DFT results

compound & space group & system & functional & remark & result \\
\hline
clean W(110) surface & - & Cl atom (bonded to Al) of intact adsorbed AlCl3, surface coverage 0.88 nm⁻² & r²SCAN on r²SCAN+rVV10 geometries & at best metastable, as a reacted form is lower & Bader charge of Cl (ground state) -0.80 e \\
GaF₃(01-12) with one added GaF₃ unit & - & reaction Ga* + 3 F* + 3 SiBr4(g) → GaBr3(g) + 3 SiFBr3(g) at the added Ga atom (originally bonded to 6 F), 2.01 nm² surface cell & HSE06-D3(BJ)//r²SCAN+rVV10 & r2SCAN+rVV10 missed its lab check on which materials etch & overall reaction energy per atom removed -0.54 eV \\
a 6-layer stack of WS2 in AbA BcB AbA CaC BcB CaC stacking & - & sites lettered from the bottom, anions in capitals & optB86b-vdW & not checked against measurements & lattice constant (fixed at the lone layer's) 3.168 Å; electrostatic potential step (vacuum above minus below) 58.0 mV; out-of-plane 2D polarization (positive upward) 0.514 pC/m \\
amorphous HfO2 with 6.7 F per nm² & - & Si atom (in Cl5Si2; bonded to 2 Cl and Si, and to F of the surface) of reacted Si2Cl6 (split into Cl5FSi2 (with F from the slab, on Hf) and Cl (on Hf)), coverage 0.84 per nm² & r²SCAN ΔSCF on r²SCAN+rVV10 geometries & not checked against measurements; one small patch, and a learned potential made the glass; the surface is metastable, as it has a lower form; other products may be lower & core-level Si 2p3/2 binding-energy shift (relative to Si bonded to 3 Cl and Si in gaseous Si2Cl6) 0.19 eV; initial-state part of the Si 2p3/2 shift (relative to Si bonded to 3 Cl and Si in gaseous Si2Cl6) 0.93 eV; final-state (screening) part of the Si 2p3/2 shift (relative to Si bonded to 3 Cl and Si in gaseous Si2Cl6) -0.74 eV \\
clean Co(0001) surface & - & C atom (bonded to H, 2 C and Pt) of intact adsorbed Pt(MeCp)Me3, surface coverage 1.19 nm⁻² & RPBE ΔSCF on r²SCAN+rVV10 geometries & not checked against measurements; at best metastable, as a reacted form is lower & core-level C 1s binding-energy shift (relative to C bonded to H, 2 C and Pt in gaseous Pt(MeCp)Me3, 1.43, 1.43 and 2.33 Å from its heavy neighbours, after adding the adsorbate-free surface's work function) -0.35 eV \\
GaN & - & zinc–beryllium complex (ZnGa–BeGa), N↑ − N↓ equivalent to 0 μB at q = 0 and 1 μB at q = -1 & DD-r²SCAN & one charge is never the lowest (negative U) & transition level above valence band (0/-1) 0.39 eV; transition level below conduction band (0/-1) 3.30 eV \\
the reaction NH3* → NH2* + H* on Ir(111) precovered with 1.9 (Cp) per nm² & - & 1.61 nm² cell & RPBE//rev-vdW-DF2 & the layer has a lower arrangement that the search missed & activation barrier from the adsorbed reactant 1.20 eV \\
the second transition state in the aqueous cleavage of the Ge-O bond of Ge(OH)3-OGe(OH)3 (a cluster model of GeO2) by HF & - & 4 further explicit waters, etchant at 1 mol/L, associative path; at this point: Ge-O breaks and H transfer & B3LYP-D4/C-PCM & - & Ge-O distance (bond to the leaving group) 2.049 Å; magnitude of the imaginary frequency 667 cm-1 \\
an SnS-type monolayer of Pb2SSe (Pb and S above, Pb and Se below) & - & uniform polarization reversal at fixed lattice, s is the path length over all atoms & r²SCAN+rVV10 & not checked against measurements & energy relative to the start at s = 0.05 Å 0.5 meV per 4-atom cell; energy relative to the start at s = 0.1 Å 1.1 meV per 4-atom cell; energy relative to the start at s = 0.15 Å 1.5 meV per 4-atom cell; energy relative to the start at s = 0.2 Å 1.5 meV per 4-atom cell; energy relative to the start at s = 0.26 Å 1.5 meV per 4-atom cell; energy relative to the start at s = 0.29 Å 1.4 meV per 4-atom cell \\
reaction Rh(C2H4)2(acac)* → Rh(C2H4)2* + acac* on Rh(111) precovered with 10.2 O per nm² & - & 1.57 nm² cell, acac: acetylacetonate & harmonic transition-state theory on r²SCAN+rVV10//rev-vdW-DF2 & the same calculation in rev-vdW-DF2 missed its lab check on clean surfaces' barriers; the energy of spin polarization is rev-vdW-DF2's; the slab's lower magnetic state isn't used; may be too fast, as any rise to the separated fragments isn't counted & log10 of the reaction probability per collision from the gas (300 °C, if the layer doesn't block it) -6.0 \\
an extra Rh atom in amorphous Na2Si2O5 & - & charge +3, Fermi level at mid-gap, mean over cells' lowest sites & DD-PBE0 on r²SCAN geometries & not checked against measurements; a learned potential made the glass & solution energy (against a free Rh atom) -1.07 eV \\
additional nickel atom in the amorphous Zr₂Al₂O₇ matrix & - & net charge 0, mean of the cells & r²SCAN & not checked against measurements; a learned potential made the glass; charge or spin leaves the guest in some cells; an electronic state is unsure & barrier to migrate 10 Å from its lowest site 1.86 eV \\
gas-phase proton-transfer reaction Nb(NH₂)₂Cl₃ + NH₃ → Nb(NH₂)₃Cl₂ + HCl & - & - & ωB97X-D3(BJ) & - & Nb-Cl distance (reacting bond in the first reactant) 2.34 Å; Nb-Cl Mayer bond order (reacting bond in the first reactant) 1.02; Hirshfeld charge on the Nb in the first reactant 0.81 e; H-N distance (reacting bond in the second reactant) 1.01 Å; H-N Mayer bond order (reacting bond in the second reactant) 1.00 \\
MoOCl₄* dissociation to MoCl₄* + O* on CO/Mo(110) with 5.3 CO species/nm² & - & surface cell area 1.12 nm² & optB88-vdW//rev-vdW-DF2 & the same calculation in rev-vdW-DF2 missed its lab check on clean surfaces' barriers; a pose with a barely broken bond is lower; an adsorbed state may be short-lived; it may split as it lands; the saddle has no imaginary mode on a rigid slab; the layer rearranges into a higher form than its reference, and a lower one may exist; further bonds break past the saddle; the top lies below the separated reactants or products & activation barrier from the adsorbed reactant -0.05 eV \\
cubic Al₈SbAs₇ & F-43m & hydrogen-for-arsenic substitution (HAs), ordered alloy, 24g site, 4 Al neighbours at a mean 2.47 Å & DD-RSH-CAM & a charge may not be stable & transition level above valence band (0/-1) 1.61 eV; transition level below conduction band (0/-1) 0.18 eV; transition level above valence band (-1/-2) 1.70 eV; transition level below conduction band (-1/-2) 0.08 eV \\
aluminum-doped CdTe (F-43m) with a dopant concentration of 4.5×10²⁰ atoms/cm³ (3.12% of the cadmium replaced) & - & regular array of uncharged dopant atoms, r2SCAN+rVV10-optimized cell of the undoped host, spin-orbit effects omitted & HSE06 on r²SCAN geometries & not checked against measurements & shift of the valence band edge on doping (aligned at the host's cores) -0.062 eV; spectral weight kept by the valence band edge 97 %; share of the valence band edge on Al 0.1 %; shift of the conduction band edge on doping (aligned at the host's cores) -0.123 eV; spectral weight kept by the conduction band edge 97 %; share of the conduction band edge on Al 2.5 % \\
the product complex of the gas-phase protolysis RuOF4 + (CH3)3CNH2 → RuO((CH3)3CNH)F3 + HF & - & singlet & PBE0-D3(BJ)//ωB97X-D3(BJ) & not checked against measurements & enthalpy at 298 K relative to the separated reactants -145.8 kJ/mol \\
boundary diffusion of the substitutional-P/Ni-site-vacancy pair along the Σ3 (112) symmetric tilt boundary with [1-10] tilt axis in CsCl-type NiAl & - & - & r²SCAN & not checked against measurements & segregation energy from the same defect in bulk NiAl (negative if bound) -1.22 eV \\
clean Ge(001)-2×1 & - & reaction Ga(C2H5)3(g) → Ga(C2H5)2* + C2H5* (dissociative adsorption; the two halves go to the two atoms of one dimer) at whichever two nearby dimer atoms give the lowest path (bare Ge and bare Ge), 2.56 nm² cell & r²SCAN+rVV10 & this method missed its lab check on barriers; no saddle was found; the barrier from the intact adsorbed state is unknown & activation barrier (from the start of the path) 0.00 eV \\
bare tetragonal SrTiO3(001), TiO2-ended & - & ordered monolayer of the carboxylic acid C9H18O2 (R-COOH → RCOO* + H*, R = octyl, H* on a surface anion), packing density 3.3 molecules/nm², 1 per supercell & r²SCAN+rVV10 on rev-vdW-DF2 geometries & this kind of calculation missed its lab check; such changes were mostly too negative & change in work function on coating (the step in the vacuum level, with no band bending) -0.92 eV \\
reactant complex of the gas-phase reaction Mo(CO)5 + Si(OH)3(Si(OH)3) → Mo(Si(OH)3)2(CO)5 & - & singlet; second reactant: a molecular model of an oxygen vacancy, which is an Si-Si bond; surface modeled: silica & ωB97M-V//ωB97X-D3(BJ) & not checked against measurements & enthalpy at 298 K relative to the separated reactants -95.1 kJ/mol \\
amorphous In-Ga oxide (In:Ga = 1:2) & - & O atom (bonded to 1 In and 2 Ga; 2.79 Å from the defect) at an O vacancy holding one H (charge +1; as H on metal; the missing O was bonded to 3 Ga; nearest metals Ga at 1.9 Å, Ga at 1.9 Å, Ga at 2.6 Å, In at 3.2 Å and Ga at 3.3 Å) & r²SCAN & not checked against measurements; a learned potential made the glass; without the cell's charged background, about 0.2 eV higher per unit of positive charge; with the core hole its sign may differ & initial-state O 1s binding-energy shift (relative to its element's mean in the defect-free film) 0.08 eV; initial-state O 1s binding-energy shift (relative to the same atom without the defect) -0.17 eV \\
AlN & - & titanium–calcium complex (TiAl–CaAl), charge +1, spin 1/2, about C1 symmetry, nucleus: Al with 4 N at 1.85 to 1.90 Å, 1.9 Å from the atom with the most spin, the lower in isotropic coupling's size of 2 such & r²SCAN on HSE06 geometries & the isotropic part lacks core polarization & isotropic ²⁷Al hyperfine coupling a -25.5 MHz; axial ²⁷Al hyperfine coupling b (A∥ = a + 2b) 0.52 MHz \\
F_O defect in a-In-Ga-O (In/Ga = 1/5) & - & 3-fold O site, pre-defect bonds to Ga of 1.84/1.90/1.98 Å & HSE & a learned potential made the glass; not checked against measurements; one site in one model; one of its charges may have a lower form; in a larger cell the conduction band may take its electrons & transition level below conduction band (+1/-1) -0.79 eV \\